Calculated properties

Crystal, Symmetry, System, Method, Remark, Result
surface reaction SiHCl3_ad → SiCl3_ad + H_ad on Si-terminated TaSi2(10-12) in the presence of 7.9 coadsorbed Br per nm², -, surface cell area 1.53 nm², harmonic transition-state theory on RPBE//rev-vdW-DF2, "the layer has a lower arrangement that the search missed; the barrier may be too high, as the path starts above the reactants' lowest state; the surface itself rearranges; the layer rearranges into a higher form than its reference, and a lower one may exist; may include a further rebuilding of the surface; may be too fast, as any rise to the separated fragments isn't counted", "base-10 logarithm of the reaction probability per incident gas molecule at 300 °C, if not blocked by the layer -30.4"
Al4Sb3As, "P-43m, no. 215", "substitutional C impurity at the As site, ordered phase of the alloy", HSE06, not checked against measurements, highest thermodynamically stable charge state 0.00 e; lowest thermodynamically stable charge state -1 e
amorphous oxide of In and Zn in the atomic ratio 5:1, -, "O atom (bonded to 1 In and 3 Zn; 3.70 Å from the defect) at interstitial H (charge -1; as a hydroxyl; nearest metals Zn at 2.5 Å, In at 2.6 Å, In at 2.6 Å, In at 2.7 Å and In at 3.1 Å)", HSE06 on r²SCAN geometries, "such values missed their lab check; a learned potential made the glass; it may ionize in a larger cell; metals trap two of the electrons, and in HSE06 such forms are almost never as stable as charge +1; includes a lasting rearrangement of the glass", ¹⁷O quadrupolar coupling constant C_Q -1.52 MHz
the intermediate in the aqueous cleavage of the Ge-O bond of Ge(GeH3)(OH)2-OGeH3 (a cluster model of germanium's native oxide) by F⁻, -, "3 further explicit waters, etchant at 1 mol/L, associative path; at this point: adduct", ωB97M-V/SMD//B3LYP-D4, -, Wiberg bond index of the Ge–O bond to the leaving group 0.55; IAO-derived charge of the germanium center 1.36 e; intrinsic atomic orbital (IAO) charge of the departing oxygen -0.92 e; Wiberg index of the Ge–F bond just formed 0.39
"CrF3(01-12), fivefold site", -, "reaction Cr* + 3 F* → Cr vacancy + CrF3(g) at a top Cr atom (originally bonded to 5 F), 1.27 nm² surface cell", rev-vdW-DF2//r²SCAN+rVV10, not checked against measurements; includes a rearrangement of the surface; its electronic state is in doubt, desorption energy (E_des) of the etch product 4.70 eV
(010)-oriented α-MoO3 with 0.8 HCl/nm² adsorbed on a previously adsorbate-free surface, -, 1.29 nm² surface cell, HSE06//r²SCAN+rVV10, the slab may be too thin, "change in the vacuum level from the unmodified surface, with potentials aligned deep in the slab 0.03 eV"
added oxygen atom in amorphous Ni50Ta50, -, "one cell, highest-energy saddle of the lowest-barrier percolating path, nearby atoms: Ni 1.87 Å, Ta 2.01 Å, Ta 2.05 Å, Ta 2.12 Å, ZPE omitted", PBEsol on rescaled r²SCAN geometries, "not checked against measurements; the glass itself settled at a site, which makes this unsure; a most stable site has a host atom moved to another place, and a lower one may have been missed; for H in metallic glasses such barriers are mostly above the measured ones; a learned potential made the glass", "Ea,diff 2.30 eV"
wurtzite GaN, P63mc, "Ca on Ga's site next to a vacancy of Ga, net spin 2 μB at charge -2 and 1 μB at charge -3", DD-r²SCAN + one-dimensional multiphonon theory with HSE06 coupling, "one charge is never the lowest (negative U); the pair isn't bound at some charges; depends on where the coupling is taken; such values missed their lab check badly, and real capture can be far faster", "electron capture cross-section σn at 300 K via direct multiphonon emission, defect charge q = -2 before capture 9.6e-24 cm²"